a-SiO2 (4.1 OH/nm²), C atom (in C6H16N, which has no bond to the surface; bonded to 2 H, N and C; one of 3 alike) of reacted NEt3 (turned into C6H16N (with H from the slab, with no bond to the surface)), coverage 0.69 per nm² / r2SCAN ΔSCF on r2SCAN+rVV10 geometries (remark: its lab check passed, but had no case like this; one small patch, and a learned potential made the glass; the surface is metastable, as it has a lower form; other products may be lower) / C 1s XPS binding energy referred to the vacuum level of the surface before adsorption and calibrated to a single measured peak: 291.79 eV
low-density amorphous InGaZnO4 (5.24 g/cm³), O atom (bonded to 2 In and 2 Zn; 2.70 Å from the defect) at interstitial H (charge -1; as H on metal; nearest metals Zn at 1.6 Å, Zn at 1.7 Å, Ga at 3.0 Å, In at 3.1 Å and Zn at 3.1 Å) / r2SCAN (remark: such values missed their lab check; a learned potential made the glass; usually not the lowest form at this charge; includes a lasting rearrangement of the glass) / ¹⁷O C_Q: -1.62 MHz / quadrupolar asymmetry: 0.71
HfO2, polar orthorhombic phase (Pca21), (011) film at +1% biaxial strain, uniform polarization reversal with the polar and spacer layers swapping roles / PBEsol (remark: not checked against measurements) / barrier height for polarization switching: 84.2 meV per formula unit / spontaneous polarisation along c, taken as half the switched charge: 52.0 μC/cm²